1T-MnO2 (P-3m1, no. 164) by PBE+D3(BJ) -> D_calc 4.409 g/cc, avg. NN distance rNN 1.915 Å, a 2.872 Å, unit-cell parameter c 4.583 Å, shortest Mn nearest-neighbor distance 1.915 Å [experiment: MnO2 (phase not stated): density 5.03 g/cm³ (given as specific gravity)]